Calculated properties

Within ωB97X-D3(BJ), gaseous PtBr3⁻ (singlet, anion of: platinum tribromide) is found to have a Hirshfeld charge q(Pt) of 0.11 e, a min. signed Hirshfeld charge on one Br atom of -0.41 e and a highest Hirshfeld charge on any Br atom of -0.28 e.

Within r²SCAN+rVV10, the tetragonal polymorph of Hf0.5Zr0.5O2 (P42/nmc) with 6.25% of its cation sites taken by Lu and 6.25% by Ta (fully relaxed Hf14Zr14Lu2Ta2O64 supercell, one special quasi-random structure) is found to have a volume/cation of 33.39 Å3.

Carbon trapped by the aluminum vacancy in cubic Al2Au (Fm-3m) (C next to 4 Al and 1 Au, host Au displaced off the lattice sites, including the vacancy's formation, C taken from diamond, removed Al referred to the pure element) was studied in RPBE on rescaled r²SCAN geometries (remark: not checked against measurements), where its heat of solution without zero-point correction equals 3.43 eV.

the gas-phase dissociative ionization e⁻ + SiH2(thf) → SiH2⁺ + THF + 2 e⁻ (thf: tetrahydrofuran) was studied in CCSD(T)//ωB97X-D3(BJ) (remark: not checked against measurements), where its thermodynamic energy threshold E_thr at 0 K equals 10.03 eV.